Crystal  Space group  Case  Theory  Calculated band gap [eV]  experiment
InGa2ScN4  P-42m  -2% uniaxial strain along [100]  DFT-PBEsol  1.71  -
ScLuO3  R3  -  DFT-r2SCAN  4.88  -
Sn2S3Se  Ima2  -1% biaxial strain in the (001) plane  HSE06@PBE  1.45  -
orthorhombic TiMo2ReS8  No. 44  -0.5% uniaxial strain along [100]  rSCAN  0.00  -
tetragonal BiOCl  P4/nmm  -  PBE+D3(BJ)  2.61  band gap 3.44 eV
HfCoNiSi2  I-4m2  -  RPBE  0.00  -
hexagonal Cs2Pt  No. 194  -  DFT-PBEsol  1.79  -
2H-WSe2  P63/mmc  -0.8% uniaxial strain along [1-100]  B3PW91  1.79  unstrained WSe2 (2H, P63/mmc): band gap 1.2 eV (bulk, indirect)
monoclinic NaCu7O4  No. 12  -  PBE+U  0.95  -
gamma′-Pt3Al  -  on the lattice of Pt3Ni  DFT-r2SCAN  0.00  -
trigonal Tl2BiAsSnS6  No. 143  -  HSE06@PBE  1.55  -
cubic BaTiO3  Pm-3m  -  GW (G0W0@PBEsol)  3.11  band gap 3.41 eV (thermal gap from high-temperature equilibrium conductivity (above 600 C), conductivity minimum vs PO2)
monoclinic Cr5Te8  No. 12  +2% biaxial strain in the (001) plane, other dimensions held  DFT (LDA)  0.00  -
tetragonal HfO2  No. 137  at 12 GPa  HSE06@PBE  6.36  HfO2 (amorphous) at ambient pressure: band gap 5.7 eV (electron energy loss spectroscopy)
monoclinic Zr2TiSnTe8  No. 10  +3% uniaxial strain along [100], other dimensions held  DFT (LDA)  0.00  -
tetragonal ordered Ba0.5Sr0.5TiO3  No. 123  -  GW (G0W0@PBE)  3.21  Ba0.5Sr0.5TiO3 (alloy, Pm-3m): optical gap 3.05 eV (film, spin-coated at 5500 rpm on Si, annealed at 850 C, Tauc plot from reflectance)